At the LAK with a full core hole on r2SCAN geometries level, an O atom (neighbours In at 2.09 Å (which has 5 O), In at 2.17 Å (6 O), In at 2.28 Å (6 O), In at 2.42 Å (6 O)) in amorphous In-Ga-Zn oxide (In:Ga:Zn = 3:2:1) (defect-free, quenched sample 1, 1 eV broadening, energy scale calibrated to ZnO's measured peak) (remark: such values missed their lab check; a learned potential made the glass) shows a photon energy at which the O K-edge absorption cross section first reaches 0.25 Mb of 531.12 eV, a normalized first moment of the O K-edge XAS spectrum over 528–548 eV of 538.26 eV, a 1st peak energy in O K-XANES (of 3 peaks) of 532.7 eV, an absorption peak position E$_{peak}$ at the O K edge (peak 2 of 3) of 539.8 eV and an O K-edge XANES peak position (peak 3 of 3) of 547.3 eV. According to transition-state theory on r2SCAN+rVV10, the reaction W-O + H2 → W-H + H-O of one molecule with one W-O bond in amorphous WO3 (at one 1.83 Å bond picked as typical, with the attacked W bonded to 6 O, and the leaving O to 2 W at an angle of 112° to the bond) (remark: not checked against measurements; a learned potential made the glass; its cells are open ones, with large voids; the search is unsure in glasses with a metal; reducing the cations instead may be far more favourable; the attacked bond doesn't fully break; no tunnelling or back reaction) has a log10 rate coefficient (s⁻¹, molecule already at the bond, 400 °C) of -3.8, a log₁₀ of the pseudo-first-order rate constant per bond in s⁻¹, in equilibrium with gas at 1 bar and 400 °C of -6.3, a log10 rate coefficient (s⁻¹, molecule already at the bond, 900 °C) of 1.6 and a log₁₀ of the pseudo-first-order rate constant per bond in s⁻¹, in equilibrium with gas at 1 bar and 900 °C of -0.9. At the r2SCAN+rVV10 level, a TaN(001)/Pca2_1-Hf$_{0.5}$Zr$_{0.5}$O$_{2}$(001)/TaN(001) capacitor under short-circuit boundary conditions (film thickness 8 cation planes, ordered cation arrangement, misfit strain taken up by rock-salt TaN, sharp interfaces, no domain walls, P measured from cubic fluorite) (remark: this method missed its lab check; the electrode is strained by up to 6.9%; includes any change in the interface's bonding) shows an electron barrier change ΔΦ$_{n}$ upon polarization switching (away from the electrode minus toward it) of 0.52 eV and a λ$_{eff}$ of 0.047 Å. According to r²SCAN, substitutional S on an Si site at the coincidence interface between tetragonal MoSi$_{2}$(110) and O-terminated α-quartz SiO$_{2}$(0001) (solute on an Si site 0.9 Å from the interface, one per 1.59 nm², 9:7 cell match, 19° rotation, SiO$_{2}$ strain 4.4% and 4%) (remark: not checked against measurements; an idealized interface, with no sites tried inside the SiO2; the partner has distorted; the solute relaxes over 1 Å off that site) has a segregation energy E$_{seg}$ (zero: solute substituting in bulk MoSi$_{2}$, negative: bound) of -1.53 eV. According to r²SCAN, N at a Σ = 5 (001) twist boundary in fcc Rh (1 solute atom per 0.72 nm²) (remark: only its sign was checked against measurements) has a change in ideal work of separation per segregant atom, Rice-Wang thermodynamic model, segregant at its most favourable site on either fracture surface (negative if embrittling) of -1.33 eV and a work of separation with solute minus that without, per area (solute at the most stable site of either fracture surface) of -0.30 J m-2. According to r²SCAN, an O atom (bonded to 1 Ga and 3 Zn; 2.56 Å from the defect) at an O vacancy holding two H (charge +2; as one H on metal and a hydroxyl; the missing O was bonded to 1 Ga and 3 Zn; nearest metals Ga at 1.7 Å, Zn at 2.3 Å, Zn at 2.8 Å, Zn at 3.0 Å and Zn at 3.4 Å) in non-crystalline Ga-Zn oxide of metal composition Ga:Zn = 1:2 (remark: not checked against measurements; a learned potential made the glass; without the cell's charged background, about 0.2 eV higher per unit of positive charge; with the core hole its sign may differ) has an initial-state O 1s core-level binding energy shift relative to the O average in the defect-free film of 0.28 eV and a ΔE$_{B}$(O 1s, initial state) with respect to the same site in the defect-free cell of 0.49 eV. According to harmonic transition-state theory on optB88-vdW//rev-vdW-DF2, the reaction MoCp(CO)2(NO)* + O* → MoCp(CO)(NO)* + CO2* on Mo(111) (remark: the same calculation in rev-vdW-DF2 missed its lab check on barriers; an adsorbate's ring lies on the surface, and has nearly left its metal; a much lower path may exist; the path's real top is probably higher; only an estimate, as no saddle converged) has a base-10 logarithm of the per-site forward rate constant in s⁻¹ at 200 °C and unit coverages of -17.1, a base-10 logarithm of the per-site forward rate constant in s⁻¹ at 300 °C and unit coverages of -11.9 and a base-10 logarithm of the per-site forward rate constant in s⁻¹ at 400 °C and unit coverages of -8.3. At the PBEsol ΔSCF on r2SCAN+rVV10 geometries level, an F atom (in F5Ta; bonded to Ta; F-Ta 1.87 Å; one of 3 alike) of reacted TaF5 (turned into ClF5Ta (with Cl from the slab, on Si)) on 2×1-reconstructed Si(100) slab with both atoms of every dimer singly Cl-terminated (surface coverage 0.85 nm⁻²) (remark: not checked against measurements; other products may be lower) shows a core-level F 1s binding-energy shift relative to F bonded to Ta in gaseous TaF$_{5}$, a mean over 5 such atoms of -2.44 eV. According to PBEsol, a single bismuth adatom at an A-type step, with its square microfacet, on Ag(111) (remark: the same calculation in r2SCAN+rVV10 missed its lab check on metal adatoms) has an adsorption energy at the step foot, relative to the free atom (negative = bound) of -3.676 eV. At the PBEsol on r2SCAN geometries level, Al migration by the vacancy mechanism in IrAl [Pm-3m] (self-diffusion) (remark: not checked against measurements; an upper bound; activation energies built on it missed their lab check) shows a barrier to long-range 3D migration of 2.40 eV. At the r2SCAN on HSE06 geometries level, B-site Fe in BN [F$\bar{4}$3m] (charge -1, spin 2, about D2d symmetry, nucleus: Fe with 4 N at 1.84 Å, part of the defect and with the most spin) shows a site spin magnetisation (Voronoi-cell integration) of 3.209 electrons. At the HSE06 level, a C interstitial in GaAl$_{3}$P$_{4}$ [P$\bar{4}$3m] (alloy with an ordered atomic arrangement) (remark: a lower state may be missing; this method missed its lab check) shows a (0/+1) charge transition level above the VBM of 0.81 eV, a (0/+1) charge transition level below the CBM of 1.50 eV, a (−1/0) charge transition level above the VBM of 1.70 eV and a (−1/0) charge transition level below the CBM of 0.60 eV. At the r2SCAN+rVV10 level, one NO molecule in organosilicate glass (SiCOH) with one methyl group to each Si (modelled as Si22C22O33H66) (at one cell's lowest site, centred 1.07 Å from the nearest atom of the undisturbed glass, closest contact O to H 2.72 Å, at rest) (remark: the glass is a bond-switching model; the search can miss sites where the gas takes an electron or reacts) shows a harmonic vibrational frequency of the guest's highest mode with the glass atoms frozen of 1980 1/cm, a guest harm. vib. freq. (2nd highest, glass fixed) of 140 1/cm, a rigid-host harmonic frequency ω of guest mode 3 (in descending order of frequency) of 100 1/cm, a 4th largest harmonic wavenumber of the guest species with the host immobilized of 90 1/cm, a 5th largest harmonic wavenumber of the guest species with the host immobilized of 60 1/cm and a 6th largest harmonic wavenumber of the guest species with the host immobilized of 60 1/cm. According to PW6B95-D3(BJ)//ωB97X-D3(BJ), the gas-phase ligand exchange MoCp2Cl2 + AlCl3 → MoCpCl3 + AlCpCl2 (remark: not checked against measurements; one step's saddle wasn't found in DFT) has a TS enthalpy at 298 K vs. separated reactants (triplet path, step 1 of 2) of 56.8 kJ mol⁻¹. At the rev-vdW-DF2 level, an ordered monolayer of the silanetriol C12H28O3Si (O-H* + R-Si(OH)3 → O-Si(OH)2R* + H2O, R = dodecyl) on hydroxylated ($\bar{1}$11) surface of monoclinic HfO$_{2}$, with 2.3 terminal and 2.3 bridging OH per square nanometre (1-molecule cell, 2.29 molecules/nm²) (remark: this kind of calculation missed its lab check; such changes were mostly too negative; the silanes aren't cross-linked; protons moved, so the layer isn't quite the equation's product; includes a rearrangement of the surface) shows a coating-induced vacuum level shift without band bending of -1.33 eV. According to r²SCAN, a Ga atom (bonded to 5 O; 2.81 Å from the defect) at an O vacancy holding two H (charge 0; as two H on metals; the missing O was bonded to 2 In and 2 Ga; nearest metals In at 1.9 Å, Ga at 2.1 Å, In at 2.1 Å, Ga at 2.9 Å and Ga at 3.4 Å) in non-crystalline In-Ga oxide of metal composition In:Ga = 2:1 (remark: such values missed their lab check; a learned potential made the glass; includes a lasting rearrangement of the glass) has a ⁷¹Ga C_Q of -20.7 MHz and an EFG asymmetry parameter η of 0.40.